Calculated properties

We ran binary-encounter-Bethe (BEB) theory on Hartree-Fock orbitals with an ωB97M-V threshold on gaseous NbF5(PH3) (name: pentafluoro(phosphine)niobium) (remark: not checked against measurements; Hartree-Fock's electronic state may differ from DFT's) and found that its maximum total EI cross section is 11.5 Å² and its electron energy at the ionization cross section maximum is 106 eV.
We ran PW6B95-D3(BJ)//ωB97X-D3(BJ) on the product complex of the gas-phase ligand exchange IrF6 + SiH3N(CH3)2 → Ir(N(CH3)2)F5 + SiH3F (quartet state) (remark: not checked against measurements; strong spin-orbit coupling is left out) and found that its enthalpy at 298 K with respect to the infinitely separated reactants is -260.7 kJ/mol.
We ran r2SCAN with HSE06 band edges on Y_Ge in zinc-blende Ge0.5Si0.5 (remark: not converged with the cell's size; such peaks were too low in GaN; this method missed its lab check on levels) and found that its luminescence band maximum for radiative capture of an electron by the defect with charge 0 is 0.56 eV.
When an H atom (neighbours In at 1.86 Å (which has 4 O), In at 1.99 Å (4 O); nearest O at 2.67 and 2.69 Å) at an O vacancy holding one H (charge +1; as H on metal; the missing O was bonded to 4 In; nearest metals In at 1.9 Å, In at 2.2 Å, In at 2.5 Å, Zn at 2.9 Å and In at 2.9 Å) in amorphous indium-zinc oxide (1:2 In:Zn) is calculated with HSE06 on r2SCAN geometries (remark: such values missed their lab check, which had only other elements; a learned potential made the glass), the ²H quadrupole coupling C_Q (eQV_zz/h) is 0.051 MHz and the EFG tensor asymmetry is 0.29.
We ran HSE06 ΔSCF on r2SCAN+rVV10 geometries on an F atom (bonded to Si of the surface; accepting an H bond from O) of reacted XeF2 (split into FXe (on O) and F (on Si)) on amorphous SiO2 with 4.1 OH per nm² (coverage 0.69 per nm²) (remark: its lab check passed, but had no case like this; one small patch, and a learned potential made the glass; the surface is metastable, as it has a lower form; other products may be lower) and found that its F 1s XPS peak position on a binding-energy scale zeroed at the adsorbate-free surface's vacuum level and calibrated with one measured line is 693.01 eV.
We ran non-spin-polarized r2SCAN+rVV10//rev-vdW-DF2 on the reaction Al(Me-amd)(CH3)* → Al(Me-amd)* + CH3* on θ-CuAl2(001) (Me-amd: N,N'-dimethylacetamidinate) (remark: the same calculation in rev-vdW-DF2 missed its lab check; these minima needn't be the lowest) and found that its forward barrier height from the neighbouring reactant-side minimum to the transition state is 0.513 eV and its intrinsic reverse barrier from the local minimum adjoining the transition state on the product side is 0.068 eV.
We ran HSE06 hybrid DFT on interstitial C (C_i) diffusion in o-hafnia in Pca2_1 (path: the lowest for long-range travel along one line, charge -2) (remark: not checked against measurements) and found that its activation energy for migration is 1.05 eV.
When tetragonal (P42/nmc) HfO2 with Ba on 3.12% of the cation sites and compensating vacancies on 1.56% of the O sites (clamped to the polar phase's (111) plane at -3% biaxial strain, in its own lowest orientation, one quasi-random Hf31BaO63 cell) is calculated with DFT-LDA (remark: not checked against measurements; the tetragonal cell is distorted, and is tetragonal only on average), the orientationally averaged ε∞ is 5.14.
When bis(tert-butylimido)bis(dimethylamido)molybdenum adsorbed on a full inhibitor layer of ethanol (bound by EtOH + OH* → C2H5O* + H2O; 5.4 per nm²) on amorphous Al2O3 with 7.2 OH per nm² (1.11 nm² cell) is calculated with optB88-vdW//r2SCAN+rVV10 (remark: not checked against measurements; crowded by its periodic images; one patch of a glass that a learned potential made; the slab has a lower form), the adsorption energy of the intact molecule, negative when bound is -1.20 eV.
We ran RPBE//rev-vdW-DF2 on the reaction Al(CH3CH(CH2)CH3)3Cl* → Al(CH3CH(CH2)CH3)3* + Cl* on Al-terminated RuAl(100) and found that its activation energy (Ea) relative to the adsorbed reactant state is 0.75 eV.
We ran r2SCAN+rVV10 on a shorted capacitor of wurtzite Al0.67Sc0.33N (0001) between Ti-ended TiN(111) electrodes (8 cation planes thick, ordered alloy with zigzag chains of the rarer cation, rock-salt TiN strained to fit the film, single domain, with 1/3 N added for each outermost cation at its top interface, polarized toward the top interface, at the interface that the polarization points away from) (remark: not checked against measurements; the electrode is strained by up to 5.6%) and found that its distance between the film's outermost cation plane and the first electrode plane is 2.46 angstrom, its corrugation of the electrode plane nearest the film is 0.08 angstrom, its Bader charge per unit area of the electrode half nearer the interface is 5.89 e/nm², its mean N Bader charge (outermost N sites of the film) is -2.18 e and its maximum protrusion of film nitrogen beyond the film's outermost cations is 0.86 angstrom.
We ran r2SCAN meta-GGA on an O atom (bonded to 1 In and 2 Ga at 1.91 to 2.16 Å) in amorphous indium-gallium oxide (1:1 In:Ga) (pristine, quenched model 3) (remark: such values missed their lab check; a learned potential made the glass) and found that its NQCC C_Q for ¹⁷O is 3.50 MHz and its EFG tensor asymmetry is 0.32.
We ran RPBE//rev-vdW-DF2 on the dissociation of adsorbed MoO(NH2)Cl4 into adsorbed MoO(NH)Cl4 and H on Mo/N-terminated β-Mo2N(001) and found that its activation energy (Ea) relative to the adsorbed reactant state is 1.31 eV.
We ran rev-vdW-DF2 on Ti(CH3C(CH2)CH3)CpCl2 adsorbed on Al-terminated Al3Ti(110) (remark: some starts fell apart, so it may be short-lived) and found that its shortest Ti-Ti bond length at the adsorbate/surface interface is 2.67 angstrom, its minimum adsorbate–surface Ti–Al distance is 2.72 angstrom, its minimum adsorbate–surface C–Al distance is 2.11 angstrom, its minimum adsorbate–surface Cl–Al distance is 2.35 angstrom, its longest Ti-C bond length in the adsorbate is 2.65 angstrom and its maximum C-C bond length within the adsorbate is 1.56 angstrom.
We ran r2SCAN-D4//ωB97X-D3(BJ) on the gas-phase electron-impact dissociative ionization Ni(NH2) + e⁻ → NH2⁺ + Ni + 2e⁻ (remark: not checked against measurements; the double hybrid and the other functionals disagree; an electronic state is unsure) and found that its thermochemical threshold at 0 K is 13.88 eV.
When Ga_Si in diamond cubic silicon in Fd-3m (N_defect = 1e20 cm^-3, charge state -1, free-carrier scattering omitted) is calculated with HSE06 (partly with r2SCAN force constants) + T-matrix and Boltzmann transport (remark: the same calculation in r2SCAN missed its lab check on dopants that give free carriers), the lattice thermal conductivity κL at 200 K is 156 W m⁻¹ K⁻¹, the lattice thermal conductivity κL at 400 K is 77.3 W m⁻¹ K⁻¹ and the lattice thermal conductivity κL at 600 K is 52.5 W m⁻¹ K⁻¹.